Calculated properties

With rev-vdW-DF2, we obtain for tetragonal InRh6Ir in P4/mmm, #123 (+3% axial strain along [001] at fixed cross-section) an electronic density of states near the Fermi level (within about 0.2 eV) of 0.961 states/eV per atom. With MS-PBEl, we obtain for orthorhombic Sn4Pt in Ccce, #68 an electronic density of states near the Fermi level (within about 0.2 eV) of 0.314 states/eV per atom. With LDA (VWN), we obtain for rutile IrO2 an electronic density of states near the Fermi level (within about 0.2 eV) of 0.474 states/eV per atom. With WC, we obtain for tetragonal AgPd2Fe in P4/mmm, #123 an electronic density of states near the Fermi level (within about 0.2 eV) of 0.722 states/eV per atom, a mean magnitude of the group velocity on the Fermi surface of 4.427 10⁵ m/s, a spin polarization P close to the Fermi level of -58.12 % and a maximum site-projected spin moment of 3.004 Bohr magnetons. Calculations on rhombohedral AlCo3Ag3 in R3m, #160 (without spin polarization) with v2-sregTM yield an electronic density of states near the Fermi level (within about 0.2 eV) of 1.264 states/eV per atom. Calculations on monoclinic Cu7Au3 in C2/m, #12 (-1.2% [100] uniaxial strain) with HISS yield an electronic density of states near the Fermi level (within about 0.2 eV) of 0.205 states/eV per atom. With GGA-PBEsol, we obtain for tetragonal PbPt5P in P4/mmm, #123 (-1.2% (110) biaxial strain) an electronic density of states near the Fermi level (within about 0.2 eV) of 0.371 states/eV per atom, a strain energy of 5.700 meV/atom and an average in-plane stress (tensile positive) of -4.759 GPa. With DFT-LDA, we obtain for monoclinic Sn4Cu3Au in C2/m, #12 (-1.6% (100) biaxial strain) an electronic density of states near the Fermi level (within about 0.2 eV) of 0.318 states/eV per atom. Calculations on tetragonal VRb2Br5 in I4mm, #107 (-2.4% axial strain along [001] at fixed cross-section) with WC (remark: doubtful: the average over energy may be far from the value at the Fermi level itself, and can even change the other way) yield an electronic density of states near the Fermi level (within about 0.2 eV) of 0.807 states/eV per atom. With GGA-PBEsol, we obtain for orthorhombic CuTiZr in Cmmm, #65 an electronic density of states near the Fermi level (within about 0.2 eV) of 0.640 states/eV per atom, a shear modulus (VRH average) of 51.80 GPa, a VRH Young's modulus of 136.5 GPa, a Poisson's ratio ν_H in the Hill approximation of 0.318, a polycrystalline P-wave velocity of 5.391 km/s and a transverse elastic wave velocity in the polycrystal of 2.788 km/s. Calculations on monoclinic ordered Sn0.5Ge0.4Si0.1 in Cm, #8 with optB88-vdW yield an electronic density of states near the Fermi level (within about 0.2 eV) of 0.057 states/eV per atom. Calculations on cubic NbZnF6 in Fm-3m, #225 (-1% (001) biaxial strain) with GGA-PBEsol (remark: doubtful: the average over energy may be far from the value at the Fermi level itself, and can even change the other way) yield an electronic density of states near the Fermi level (within about 0.2 eV) of 1.807 states/eV per atom. With r2SCAN+rVV10, we obtain for tetragonal WBO4 in I-4, #82 an electronic density of states near the Fermi level (within about 0.2 eV) of 0.709 states/eV per atom. Calculations on orthorhombic Al2CoPd6 in Fmmm, #69 with WC yield an electronic density of states near the Fermi level (within about 0.2 eV) of 0.850 states/eV per atom, a spin polarization P close to the Fermi level of -60.19 % and a maximum site-projected spin moment of 1.762 Bohr magnetons. With DFT-LDA, we obtain for trigonal MoTiS2Se2 in P3m1, #156 (+3% axial strain along [11-20] at fixed cross-section) an electronic density of states near the Fermi level (within about 0.2 eV) of 0.318 states/eV per atom, a strain energy of 8.724 meV/atom and a uniaxial stress σ (positive in tension) of 4.895 GPa. Calculations on trigonal Co3MoSi5 in P3m1, #156 with r2SCAN+rVV10 yield an electronic density of states near the Fermi level (within about 0.2 eV) of 0.212 states/eV per atom. With DFT-LDA, we obtain for ZrIrPb in P-62m an electronic density of states near the Fermi level (within about 0.2 eV) of 0.215 states/eV per atom. With BEEF-vdW, we obtain for orthorhombic CdCu2GeSe2Te2 in Fmm2, #42 an electronic density of states near the Fermi level (within about 0.2 eV) of 0.087 states/eV per atom. Calculations on Nb3SnGe5 in C2 with GGA-PBEsol yield an electronic density of states near the Fermi level (within about 0.2 eV) of 0.432 states/eV per atom. With SCAN, we obtain for rhombohedral GaPtMg2O6 in R3, #146 an electronic density of states near the Fermi level (within about 0.2 eV) of 0.501 states/eV per atom. With MS-B86bl, we obtain for trigonal In3As2Sb in P-3m1, #164 (+2.4% [0001] uniaxial strain) an electronic density of states near the Fermi level (within about 0.2 eV) of 0.477 states/eV per atom. Calculations on monoclinic NiPd3Ge4 in Pm, #6 with BEEF-vdW yield an electronic density of states near the Fermi level (within about 0.2 eV) of 0.326 states/eV per atom. With r²SCAN, we obtain for rhombohedral VB3 in R-3m, #166 (+1.6% [1-100] uniaxial strain) an electronic density of states near the Fermi level (within about 0.2 eV) of 0.158 states/eV per atom, a strain energy of 3.250 meV/atom and a uniaxial stress σ (positive in tension) of 8.516 GPa. Calculations on Mg4LaAl3 in P4/mmm (-1% biaxial strain in the (100) plane) with revTPSS yield an electronic density of states near the Fermi level (within about 0.2 eV) of 0.382 states/eV per atom.